{"formula": "In-Ga-Zn oxide (amorphous, 2:3:1 metal atomic ratio)", "case": "O atom (bonded to 1 In, 1 Ga and 2 Zn; 2.39 Å from the defect) at interstitial H (charge +1; as a hydroxyl; nearest metals Zn at 2.5 Å, In at 2.7 Å, Zn at 2.7 Å, In at 2.8 Å and Ga at 3.1 Å)", "xc": "r2SCAN", "remark": "such values missed their lab check; a learned potential made the glass; includes a lasting rearrangement of the glass", "¹⁷O QCC (C_Q) [MHz]": -3.05, "EFG asymmetry parameter η": 0.76}
{"formula": "In-Ga-Zn oxide (amorphous, 1:4:1 metal atomic ratio)", "case": "O atom (bonded to 3 Ga and 1 Zn; 2.82 Å from the defect) at an O vacancy holding two H (charge 0; as two H on metals; the missing O was bonded to 1 In, 1 Ga and 1 Zn; nearest metals Zn at 2.1 Å, Ga at 2.2 Å, In at 2.6 Å, Ga at 2.8 Å and Zn at 3.1 Å)", "xc": "r2SCAN", "remark": "such values missed their lab check; a learned potential made the glass", "¹⁷O QCC (C_Q) [MHz]": 2.25, "EFG asymmetry parameter η": 0.85}
{"formula": "amorphous In-Ga oxide (In:Ga = 1:5)", "case": "O atom (bonded to 1 In and 2 Ga; to 1 In and 1 Ga without the defect; 2.52 Å from the defect) at an O vacancy holding one H (charge -1; as H on metal; the missing O was bonded to 4 Ga; nearest metals Ga at 1.4 Å, Ga at 1.8 Å, Ga at 2.3 Å, Ga at 2.5 Å and Ga at 3.3 Å)", "xc": "r2SCAN", "remark": "such values missed their lab check; a learned potential made the glass; it may ionize in a larger cell; metals trap two of the electrons, and in HSE06 such forms are almost never as stable as charge +1", "¹⁷O QCC (C_Q) [MHz]": 6.29, "EFG asymmetry parameter η": 0.67}
{"formula": "amorphous In-Ga oxide (In:Ga = 1:2)", "case": "O atom (bonded to 1 In and 2 Ga at 1.83 to 2.09 Å) (the higher in coupling of 2 such), defect-free, quenched sample 5", "xc": "r2SCAN", "remark": "such values missed their lab check; a learned potential made the glass", "¹⁷O QCC (C_Q) [MHz]": 5.33, "EFG asymmetry parameter η": 0.51}